First-principles data

formula  symmetry  functional  result
CrW$_{2}$Ta$_{3}$  Cmmm  r²SCAN  elastic modulus c$_{11}$ 321 GPa; elastic modulus c$_{12}$ 167 GPa; elastic modulus c$_{13}$ 155 GPa; elastic modulus c$_{22}$ 293 GPa; elastic modulus c$_{23}$ 129 GPa; elastic modulus c$_{33}$ 355 GPa
Ca8CuZn2  C2/m  r²SCAN  elastic modulus c$_{46}$ 2.5 GPa
Y$_{6}$SbAs$_{2}$S$_{3}$  C2/m  r²SCAN  elastic modulus c$_{44}$ 83.3 GPa; elastic modulus c$_{55}$ 45.5 GPa; elastic modulus c$_{66}$ 43.3 GPa; elastic modulus c$_{15}$ 18.0 GPa; elastic modulus c$_{25}$ -9.9 GPa; elastic modulus c$_{35}$ -7.9 GPa
C$_{11}$H$_{21}$NO$_{4}$  P2$_{1}$  r²SCAN+rVV10  elastic modulus c$_{44}$ 13.0 GPa; elastic modulus c$_{55}$ 5.9 GPa; elastic modulus c$_{66}$ 8.7 GPa; elastic modulus c$_{15}$ -1.4 GPa; elastic modulus c$_{25}$ -1.1 GPa; elastic modulus c$_{35}$ 0.3 GPa
C15H15Br2Cu2N3O3  P-1  r²SCAN+rVV10  elastic modulus c$_{24}$ 1.1 GPa; elastic modulus c$_{25}$ -0.8 GPa; elastic modulus c$_{26}$ -4.3 GPa; elastic modulus c$_{34}$ 5.8 GPa; elastic modulus c$_{35}$ -1.6 GPa; elastic modulus c$_{36}$ -1.6 GPa
GaHfNi$_{2}$  P6$_{3}$/mmc  r²SCAN  elastic modulus c$_{11}$ 295 GPa; elastic modulus c$_{12}$ 130 GPa; elastic modulus c$_{13}$ 110 GPa; elastic modulus c$_{33}$ 280 GPa; elastic modulus c$_{44}$ 67.8 GPa
Ag3TaTe2Se2  Cmm2  r²SCAN+rVV10  elastic modulus c$_{11}$ 41.0 GPa; elastic modulus c$_{12}$ 20.1 GPa; elastic modulus c$_{13}$ 11.9 GPa; elastic modulus c$_{22}$ 40.0 GPa; elastic modulus c$_{23}$ 12.2 GPa; elastic modulus c$_{33}$ 45.1 GPa
Ag$_{3}$AsF$_{12}$  P$\bar{1}$  r²SCAN  elastic modulus c$_{45}$ 1.2 GPa; elastic modulus c$_{46}$ -3.1 GPa; elastic modulus c$_{56}$ -1.4 GPa
AgNiCa$_{3}$  P2$_{1}$/m  r²SCAN  elastic modulus c$_{11}$ 52.1 GPa; elastic modulus c$_{12}$ 28.4 GPa; elastic modulus c$_{13}$ 24.0 GPa; elastic modulus c$_{22}$ 54.7 GPa; elastic modulus c$_{23}$ 29.7 GPa; elastic modulus c$_{33}$ 42.2 GPa
alpha-silver(II) sulfate  C2/c  r²SCAN  elastic modulus c$_{44}$ 12.4 GPa; elastic modulus c$_{55}$ 16.8 GPa; elastic modulus c$_{66}$ 14.8 GPa; elastic modulus c$_{15}$ -0.2 GPa; elastic modulus c$_{25}$ -1.7 GPa; elastic modulus c$_{35}$ -5.2 GPa
Ho$_{2}$CaS$_{4}$  Pnma  r²SCAN  elastic modulus c$_{11}$ 111 GPa; elastic modulus c$_{12}$ 40.3 GPa; elastic modulus c$_{13}$ 51.7 GPa; elastic modulus c$_{22}$ 147 GPa; elastic modulus c$_{23}$ 33.2 GPa; elastic modulus c$_{33}$ 112 GPa
Ca2Rh2Ge  Fdd2  r²SCAN  elastic modulus c$_{11}$ 113 GPa; elastic modulus c$_{12}$ 65.4 GPa; elastic modulus c$_{13}$ 51.0 GPa; elastic modulus c$_{22}$ 108 GPa; elastic modulus c$_{23}$ 52.8 GPa; elastic modulus c$_{33}$ 99.7 GPa